With DFT (PBEsol), we obtain for the band of the Si-O stretch of OH bonded to Si (mixed with the motion of the slab's own bonds; the lower in wavenumber of 2 such; 2 modes per cell) at the reacting site after the step O-H* + O-HfCl3* → (O)2HfCl2* + HCl (earlier: HfCl4 binds at O-H and loses Cl as HCl) on a-SiO2 surface at a coverage of 4.1 OH/nm² (computational cell 1.5 nm² in area) (remark: one small patch, and a learned potential made the glass; the product may have lower forms) a mean length of the bonds involved in the stretch of 1.627 Å.

With rev-vdW-DF2, we obtain for the band of the O-H stretch of hydrogen-bonded OH bonded to Si (one mode per cell) at the reacting site after the step O-H* + Hf(NEtMe)4 → O-Hf(NEtMe)3* + HNEtMe on Si(100)-(2×1) surface made up of H–Si–Si–OH dimers with all OH groups on one side of the row (computational cell 1.2 nm² in area) (remark: the product may have lower forms) a mean length of the bonds involved in the stretch of 1.007 Å.

Calculations on the band of the N-H stretch of hydrogen-bonded NH bonded to Hf and Si (one mode per cell) at the reacting site after the step N-H* + HfCp(NMe2)3 → N-Hf(C5H5)(NMe2)2* + HNMe2 on β-Si3N4(0001) with 6.0 NH2 and 6.0 NH per nm² (1.5 nm² cell) with r2SCAN+rVV10 (remark: the product may have lower forms) yield a mean length of the bonds involved in the stretch of 1.026 Å, a Cartesian interatomic force constant along the bond of 36.5 eV/Å² and a H-bond length d(H···N) of 2.08 Å.